N dangling bond (backed by two Si) with added H near the interface of SiO2 on Si3N4, 6.6 Å from interface 2 on the amorphous Si3N4 side by HSE06 (remark: one site in one model; one charge is only metastable; the glass itself may hold the carrier; a lower structure may be missing; this method missed its lab check) -> transition level above valence band of amorphous Si3N4 (+2/+1) -0.03 eV
FeB-type HfSi [Pnma, no. 62], (010) single crystal, transport along [001], fully diffuse surface scattering (p = 0) by r2SCAN + a Boltzmann size-effect model (remark: not checked against measurements; its bulk resistivity comes from a calculation that missed its lab check) -> thin-film resistivity at 295 K (5 nm thick) 48.0 μΩ cm, thin-film resistivity at 295 K (10 nm thick) 33.9 μΩ cm, thin-film resistivity at 295 K (20 nm thick) 26.1 μΩ cm
interstitial O in amorphous In-Zn-O with an In/Zn atomic ratio of 2/1, incorporated as peroxide when the defect charge is 0, one O forming bonds of 2.11 and 2.23 Å to In, the other of 1.97 Å to Zn and 2.20 Å to In, Fermi level at the CB minimum, chemical potential set by ½O2 by HISS (remark: a learned potential made the glass; not checked against measurements, and a related check on crystals missed; a single hole may be bound too weakly; one site in one model) -> formation energy (charge -1) 0.28 eV
Cu [Fm-3m, no. 225], step running along the [1-12] direction on the (110) facet, unreconstructed, monatomic height by PBEsol (remark: the same calculation in r2SCAN+rVV10 missed its lab check; not converged with the slab's thickness or the k-mesh; sensitive to numerical error, as the lowest step costs so little) -> ratio of step energies (this one's per length to that of the step along [1-10]) 22.92
aqueous conversion of [Sc(H2O)7]³⁺ (capped octahedral, singlet) to [Sc(H2O)6]³⁺ (octahedral, singlet), balanced with H2O(l) by PBE0-D3(BJ)/SMD//B3LYP-D4 with no outer waters (remark: not checked against measurements) -> standard Gibbs energy change at 25 °C -6.2 kJ/mol
Ge, lattice vacancy, energetically preferred configuration in each charge state by DD-r2SCAN (remark: the spin is unsure) -> transition level above valence band (-1/-2) 0.40 eV, pressure coefficient of the transition level's height above the valence band (-1/-2) -13 meV/GPa, pressure coefficient of the transition level's depth below the conduction band (-1/-2) 61 meV/GPa
romarchite (SnO), S replacing O by r2SCAN+rVV10 with HSE06 band edges (remark: this method missed its lab check) -> only stable charge 0.00 e
the fcc Cu(111) / 3 atomic planes of Ta-terminated rock-salt TaN(111) / fcc Cu(111) junction, listed from the bottom up, matched at 13:9:13 surface cells, strained by up to 1.5%, each crystal's close-packed rows turned from the last one's by 14° then 14°, the two leads twinned by r2SCAN (remark: an idealized interface) -> interlayer spacing (between the TaN and the upper Cu) 2.20 Å, shortest N-Cu distance (between the TaN and the upper Cu) 3.48 Å, shortest Ta-Cu distance (between the TaN and the upper Cu) 2.47 Å
extra lithium atom in amorphous SiO2 with an OH content of one group per six Si atoms, +1 charge state, Fermi level at the middle of the gap, averaged over supercells using the most stable site in each by r2SCAN+rVV10 on r2SCAN geometries (remark: not checked against measurements; the glass is a bond-switching model) -> solution energy (against bulk Li) -2.28 eV, solution energy (against a free Li atom) -3.90 eV
gaseous W(C2H4)(CO)5, name: pentacarbonyl(ethylene)tungsten by binary-encounter-Bethe (BEB) theory on Hartree-Fock orbitals with an ωB97M-V threshold (remark: not checked against measurements; its ionization threshold is unsure; Hartree-Fock's electronic state may differ from DFT's) -> peak total electron-impact ionization cross section 22.9 Å², electron energy at the peak of the ionization cross section 86 eV
gaseous PH2(CF3), name: (trifluoromethyl)phosphine by ωB97M-V//ωB97X-D3(BJ) -> change in the cation's energy on relaxing from the neutral's geometry -0.79 eV
bixbyite In2O3, Cr replacing In, In sublattice position coordinated by 6 O atoms, mean separation 2.18 Å, total spin magnetization 2 μB (charge state +1), 3 μB (charge state 0), metastable state of the +1 defect by r2SCAN (remark: the host also self-traps holes; such energies were too low in their lab check) -> vertical photoionization energy (hole release from charge +1) 1.52 eV
tetragonal (P42/nmc) ZrO2 with Al on 12.5% of the cation sites and F on 6.25% of the anion sites, stress-free, one quasi-random Zr28Al4O60F4 cell by HSE06 (remark: not checked against measurements; the tetragonal cell is distorted, and is tetragonal only on average) -> theoretical band gap (counting any defect levels) 5.8 eV
the reaction Rh(CH2CHCH2)(CO)2* + O* → Rh(CH2CHCH2)(CO)* + CO2* on Rh(211) by harmonic transition-state theory on RPBE//rev-vdW-DF2 (remark: the saddle is only one stage's, and another may be higher; DFT didn't follow the whole path) -> log10 of the forward rate constant in s⁻¹ (200 °C, per site at unit coverages) -4.9, log10 of the forward rate constant in s⁻¹ (300 °C, per site at unit coverages) -1.8, log10 of the forward rate constant in s⁻¹ (400 °C, per site at unit coverages) 0.4, log10 of the backward rate constant in s⁻¹ (300 °C, per site at unit coverages) 4.2
NO adsorbate on Mo3Si(110), Si-terminated by r2SCAN+rVV10//rev-vdW-DF2 (remark: the same calculation in rev-vdW-DF2 missed its lab check) -> adsorption energy (negative if bound) -2.17 eV, formation energy (against NH3(g), H2O(g) and H2(g)) 2.29 eV
gas-phase reaction Si(iPr)(OMe)3 → SiH(OMe)3 + propene by PBE0-D3(BJ) (remark: not checked against measurements) -> reaction enthalpy at 298 K 132.4 kJ/mol, reaction entropy at 298 K and 1 bar 180 J/(mol K)